First-principles data

Q: What does MS0 give for a (010)-oriented Ba5RhAu2 surface [Pbam] (film 13.4 angstroms in thickness)?
A: The electronic density of states near the Fermi level (within about 0.2 eV) is 0.799 states/eV per atom.

Task: estimate the DFT-PBEsol result for TiMoC [I41md].
Answer: lowest q = 0 optical phonon frequency ν_opt (minus sign if imaginary) 182.4 cm-1

Q: What does HSE12s+SOC give for a (100)-oriented slab of SrPd4Si4 (film thickness ~8 Å, plane indexed on the ordered lattice)?
A: The electronic density of states near the Fermi level (within about 0.2 eV) is 0.189 states/eV per atom.

Task: estimate the DFT-r2SCAN result for a (10-10)-oriented slab of Hf6AgSb2 (film thickness ~13 Å, plane indexed on the ordered lattice).
Answer: electronic density of states near the Fermi level (within about 0.2 eV) 0.804 states/eV per atom

Q: What does DFT-HSE06 give for a neutral Si vacancy in ordered Ge0.75Si0.25 [Pmmn] (32 atoms per supercell)?
A: The computed widest DOS gap near the Fermi level EF is 0.213 eV and the computed energy gap between occupied and unoccupied states is 0.000 eV.

Q: What does DFT-r2SCAN give for the (100) surface of ZrV2B2 [I4/mmm] (5.1 Å film)?
A: The electronic density of states near the Fermi level (within about 0.2 eV) is 0.617 states/eV per atom, the degree of spin polarisation around EF is -13.95 % and the largest single-site spin moment (m_max) is 1.237 μB.

Q: What does optB86b-vdW give for MnPdCo6 [P-6m2] (remark: doubtful: it includes the strain energy of another functional's geometry)?
A: The E_form is 0.11 eV/atom.

Task: estimate the r2SCAN+SOC result for the (001) surface of LaPdSn2 [Cmcm] (9.3 Å film) (remark: doubtful: it includes the strain energy of another functional's geometry).
Answer: surface energy 0.83 J/m^2

Task: estimate the r2SCAN+rVV10 result for a 2D form of PbSnSe2 [R3m] (1 ML) (remark: doubtful).
Answer: EA 5.01 eV

Task: estimate the DFT-r2SCAN result for Sc2CoSiGe [C2/m].
Answer: electronic density of states near the Fermi level (within about 0.4 eV) 0.598 states/eV per atom, Hill-averaged shear modulus GH 81.52 GPa, modulus of elasticity (Hill average) 199.9 GPa, ν (Hill average) 0.226, longitudinal sound speed in the polycrystalline material 6.739 km/s and transverse elastic wave velocity in the polycrystal 4.008 km/s

Q: What does DFT-PBEsol give for ordered In0.2Ga0.8Sb [Imm2] (remark: without LO-TO splitting)?
A: The highest phonon wavenumber at q = 0 (without LO–TO splitting) is 219 cm-1.

In the lab, bulk SrNi2Ge2 (ThCr2Si2 type, I4/mmm) shows a band gap of 0 eV (a metal, no gap).
Q: What does r2SCAN+rVV10 give for a (101)-oriented SrNi2Ge2 surface [I4/mmm] (film 3.8 angstroms in thickness)?
A: The computed bandgap is 0.00 eV.